Computed values

Within DFT-LDA, a sheet of GaS (space group P63mc) (2 layers) is found to have a cleavage energy Ecl of 0.14 J m-2. A neutral Ge vacancy defect (Vac_{Ge}) in Hf₃Ge₂ (space group No. 127) (40-atom cell, Ge-rich) was studied in PET-OMAD-S (machine-learned potential), where its E_f equals 3.00 eV. Within PW91, BeGeAs₂(11-20) (space group No. 160) (7.6 Å film) is found to have a calculated VBM–CBM gap of 0.22 eV. Within DFT (PBEsol), a (110)-oriented slab of titanium dioxide (about 12 Å thick, with S for the outermost O) is found to have a calculated VBM–CBM gap of 0.00 eV.